Computed values

| Formula | Symmetry | Case | Theory | Density of states within about 0.4 eV of the Fermi energy [states/eV per atom] |
|---|---|---|---|---|
| CdPbGeO$_4$ | Pmc2$_1$ | +1.6% biaxial strain in the (100) plane | LDA | 0.136 |
| LaCuPt$_2$Zn$_2$ | Cccm | - | vdW-DF3-opt1 | 0.424 |